{"formula": "a free-standing (010) film of 6 cation layers cut from polar orthorhombic (Pca21) ZrO2", "case": "polar axis c, 2×1 cell, bare, doped with 2 N for O and 1 O vacancy per 54 Å² cell, dopants in the second cation layer", "xc": "r2SCAN+rVV10", "remark": "not checked against measurements; the doped film is only metastable", "nitrogen doping energy ΔE for film + NH3 → doped film + H2O [eV per N]": 2.597, "change in E_vac(dopant side) − E_vac(far side) due to doping [eV]": -0.27}